Crystal & Symmetry & System & Theory & Remark & Result \\
\hline
ordered Hf$_{0.5}$Zr$_{0.5}$O$_2$ & Pc & Al-on-Zr substitution next to a F-on-O substitution ($\mathrm{Al_{Zr}}$–$\mathrm{F_{O}}$), polar orthorhombic phase, Hf and Zr in alternate (001) planes, charge -1, spin 1/2, on the O site with 1 Hf and 2 Zr at a mean 2.11 Å, about C1 symmetry, nucleus: Zr with 7 O at 2.06 to 2.29 Å, 3.49 Å from the atom with the most spin & r²SCAN on HSE06 geometries & not checked against measurements & ⁹¹Zr quadrupole coupling constant C$_Q$ -18.6 MHz \\
monoclinic zirconia & P2$_1$/c & Ge-on-Zr substitution next to a Si-on-Zr substitution ($\mathrm{Ge_{Zr}}$–$\mathrm{Si_{Zr}}$), charge +1, spin 1/2, about C1 symmetry, nucleus: Zr with 7 O at 2.04 to 2.29 Å, 2.19 Å from the atom with the most spin & PBEsol on HSE06 geometries & - & ⁹¹Zr quadrupole coupling constant C$_Q$ -29.9 MHz; net unpaired spin inside the atomic Voronoi polyhedron -0.001 electrons \\
m-hafnium oxide & - & Nb-on-Hf substitution next to a Zr-on-Hf substitution ($\mathrm{Nb_{Hf}}$–$\mathrm{Zr_{Hf}}$), charge 0, spin 1/2, about C1 symmetry, nucleus: Zr with 7 O at 2.04 to 2.27 Å, part of the defect, 3.92 Å from the atom with the most spin & DD-PBE0 on HSE06 geometries & not checked against measurements & ⁹¹Zr quadrupole coupling constant C$_Q$ -22.9 MHz \\